DFT results

CsCl-type RhAl(110) / 4 atomic planes of bcc Ta(110) / CsCl-type RhAl(110) junction, lowest layer named first, shared in-plane supercell holding 4:6:4 surface cells, peak strain 2.7%, angle between close-packed rows across the lower interface 16°, across the upper 16°
functional: r2SCAN
remark: an idealized interface
net Bader charge per unit area of the lower RhAl: -3.1 e/nm²
net areal charge of the Ta from Bader (QTAIM) partitioning: 6.1 e/nm²
net areal Bader charge of the upper RhAl layer: -3.1 e/nm²

RhAl(110)/TiN(111)/RhAl(110) sandwich with CsCl-type RhAl and 7 atomic planes of Ti-terminated rock-salt TiN, lowest layer named first, shared in-plane supercell holding 6:10:6 surface cells, peak strain 1.7%, angle between close-packed rows across the lower interface 19°, across the upper 19°
functional: r2SCAN
remark: an idealized interface
net Bader charge per unit area of the lower RhAl: -5.5 e/nm²
electrons lost per unit area by the TiN (Bader analysis, negative if gained): 11.0 e/nm²
net areal Bader charge of the upper RhAl layer: -5.5 e/nm²